Al₄InGaP₄As₂ in No. 8, uniaxial strain ∥ [001]: +1.5%
functional: DFT (PBEsol)
volume: 22.1 Å³ per atom

C₁₈H₄F₄N₄S₄ in No. 2, pressurized to 3 GPa
functional: mTASK
theoretical smallest direct gap: 1.855 eV

Ca₂H₃Br in No. 164
functional: hybrid DFT (HSE06)
theoretical band gap: 2.56 eV

In3GaSe3S in Cm
functional: DFT (r2SCAN)
mean electron mass: 0.15 electron masses

Rb2PbBr2I2 in I4/mmm
functional: DFT (r2SCAN)
elastic Debye temperature: 110.3 K

La₃Si₄Sn₂ in No. 12
functional: PET-OMat-S (machine-learned potential)
volume: 25.0 Å³ per atom

PtNi₇ in No. 65, +1.6% biaxial strain parallel to (001)
functional: MEAM (force field)
energy relative to the unstrained cell: 4.266 meV/atom
mean in-plane stress, positive in tension: 3.778 GPa

NaNdSe₂ in No. 166
functional: SevenNet-0 (machine-learned potential)
volume: 28.0 Å³ per atom